First-principles data

crystal  space group  theory  result
PbTi4Cl4  P-3m1  optB86b-vdW  density ρ 4.77 g/cm³; E_compound − E_competing phases 65 meV atom⁻¹; DOS at E_F 0.28 per eV per atom
Sr3Mg3CuHg2  P-62m  DFT-r2SCAN  density ρ 5.24 g/cm³; E_compound − E_competing phases 32 meV atom⁻¹; cohesive energy 2.00 eV per atom; DOS at E_F 0.76 per eV per atom
Th2ZrH6  P-62m  DFT-r2SCAN  density ρ 9.23 g/cm³; E_compound − E_competing phases 190 meV atom⁻¹; cohesive energy 3.90 eV per atom; DOS at E_F 0.36 per eV per atom
RbBF4  F-43m  DFT-r2SCAN  density ρ 2.88 g/cm³; E_compound − E_competing phases 35 meV atom⁻¹; cohesive energy 4.96 eV per atom
NaLiSn2Sb2  P-3m1  DFT-r2SCAN  density ρ 4.70 g/cm³; E_compound − E_competing phases 69 meV atom⁻¹; cohesive energy 2.64 eV per atom; DOS at E_F 0.05 per eV per atom
SnSiO4  I41/amd  DFT-r2SCAN  density ρ 5.52 g/cm³; E_compound − E_competing phases 147 meV atom⁻¹; cohesive energy 5.51 eV per atom
LiBaP  P213  r2SCAN+rVV10  density ρ 3.71 g/cm³; E_compound − E_competing phases 44 meV atom⁻¹; cohesive energy 3.54 eV per atom
KMn2SbSe  C2/m  r2SCAN+rVV10  density ρ 4.41 g/cm³; E_compound − E_competing phases 16 meV atom⁻¹; cohesive energy 3.42 eV per atom
LiUSiO5  P21/c  DFT-r2SCAN  density ρ 5.29 g/cm³; cohesive energy 6.37 eV per atom
AlSi6P  R3m  DFT-r2SCAN  density ρ 2.30 g/cm³; E_compound − E_competing phases 174 meV atom⁻¹
Y2AlNbO7  Cm  DFT-r2SCAN  density ρ 4.23 g/cm³; E_compound − E_competing phases 94 meV atom⁻¹; cohesive energy 6.92 eV per atom
CuSi2P3  Cmc21  r2SCAN+rVV10  density ρ 3.32 g/cm³; E_compound − E_competing phases 9 meV atom⁻¹; cohesive energy 4.33 eV per atom